Calculated properties

Sc2PdCuAl4 in Amm2, (010) surface, 10.3 Å film; DFT-r2SCAN; surface energy: 1.71 J m⁻²
GdRu4Sn6 in I-42m, (100) slab, t_film = 10.2 Å; DFT-PBEsol; magnetic moment: 0.69 μB/atom
Fe2Ir3Zn in P4/mmm, (110) slab, t_film = 7.6 Å; MVS; calculated bandgap energy: 0.00 eV
Ba2PtAl in R3m, (11-20) slab, t_film = 8.9 Å; WC; calculated bandgap energy: 0.00 eV
PdAu in Pmma, (100) slab, t_film = 9.3 Å; DFT-HSE06; electronic density of states near the Fermi level (within about 0.2 eV): 0.431 states/eV per atom
BeCdSn2As4 in I-4, (100) slab, t_film = 14.5 Å; DFT-r2SCAN; E_vac − E_CBM: 3.88 eV
K2CdP2O7 in C2/c; DFT-HSE06; calculated largest eigenvalue gap in the neighborhood of the Fermi level: 5.924 eV; calculated gap between the highest occupied and lowest unoccupied levels: 5.924 eV
RbHg2F5 in Immm; DFT-r2SCAN; a: 3.629 Å; lattice parameter b: 5.909 Å; unit cell dimension c: 11.95 Å
Ni5Al2Ge in C2/m, Si(Ge), 1 of 4 replaced; DFT-HSE06; electronic density of states near the Fermi level (within about 0.4 eV): 0.339 states/eV per atom
TaZn3 in P6_3/mmc, (0001) slab, t_film = 11.1 Å; DFT-HSE06; calculated bandgap energy: 0.00 eV
Hf3Zr2C2N3 in R3m; SOGGA (remark: doubtful: it includes the strain energy of another functional's geometry); heat of formation: -1.62 eV/atom
Al2SeSTe in Cc; DFT-r2SCAN (remark: doubtful); me*: 0.45 m0
RbScTe2 in P6_3/mmc, Rb(i) (q = 0), supercell size: 32 atoms; DFT-HSE06 (remark: doubtful); net magnetic moment of the simulation cell (spin only): 0.000 μB; largest single-site spin moment (m_max): 0.000 μB
δ-Pd2Al3, Cr(Al) (6-fold site), 1 of 27 replaced; vdW-DF-cx; electronic density of states near the Fermi level (within about 0.4 eV): 0.296 states/eV per atom; spin polarization near EF: 15.40 %; net magnetic moment of the simulation cell (spin only): 4.012 μB; largest single-site spin moment (m_max): 3.489 μB
V3Cr5 in Im-3m, Ni(Cr) (next to 8 Cr), 1 of 20 replaced; DFT (LDA); electronic density of states near the Fermi level (within about 0.4 eV): 0.839 states/eV per atom
V10Mo in C2/m, (001) surface, 16.8 Å film; HISS (remark: doubtful: it includes the strain energy of another functional's geometry); surface energy: 3.08 J m⁻²
Hf2Pt9Sb in P4/mmm, neutral Pt vacancy (site 1 of 4), 24-atom cell; DFT (LDA); electronic density of states near the Fermi level (within about 0.4 eV): 0.401 states/eV per atom
MgZn2 in C2/c; DFT-r2SCAN; min. internuclear distance: 2.693 Å
Hg2ZnTe3 in I-4m2, (100) surface, 9.0 Å film; DFT-PBEsol; surface energy: 0.22 J m⁻²
Ti4Nb3 in P2_1/m, Vac(Ti) (q = 0) (site 1 of 4), supercell size: 28 atoms; DFT-HSE06; electronic density of states near the Fermi level (within about 0.4 eV): 0.978 states/eV per atom
Ti2WCr3 in P4/mmm; DFT-r2SCAN; isotropic aggregate VS: 2.813 km/s; Debye temperature from elastic constants: 386.2 K
Ca2WO5 in C2, (001) slab, t_film = 21.5 Å; DFT-HSE06; surface energy: 0.64 J m⁻²
ordered In0.5Ga0.5As0.5Sb0.5 in P222_1, (110) slab, t_film = 8.6 Å; DFT-r2SCAN; surface energy: 0.47 J m⁻²
Ga2S2Te in I4_1md, W(Ga), 1 of 16 replaced; DFT-HSE06; calculated largest eigenvalue gap in the neighborhood of the Fermi level: 1.155 eV; calculated gap between the highest occupied and lowest unoccupied levels: 1.155 eV